DFT results

Calculations on a copper substitutional on silicon (Cu_Si) (site 5 of 8) in 24R-silicon carbide (12.5% Cu substitution) with DFT-LDA (remark: doubtful) yield a cell spin magnetic moment of 0.000 μ_B and a largest local spin magnetic moment μ_spin of 0.000 μ_B.
Calculations on Ti substituting for Y (5-fold site) in La2Y2Sc2O9 (space group Cm) (1 in 4) with GGA-PBEsol yield a cell spin magnetic moment of 1 μ_B and a largest local spin magnetic moment μ_spin of 0.107 μ_B.
With r²SCAN+rVV10, we obtain for Fe substituting for Al in chalcopyrite AgAlSe2 (space group I-42d) (1 in 8) a cell spin magnetic moment of 5 μ_B and a largest local spin magnetic moment μ_spin of 3.680 μ_B.
With r²SCAN+D4, we obtain for Cu substituting for Zn in orthorhombic ZnSiN2 (space group Pna21) (1 in 8) a cell spin magnetic moment of 1 μ_B and a largest local spin magnetic moment μ_spin of 0.563 μ_B.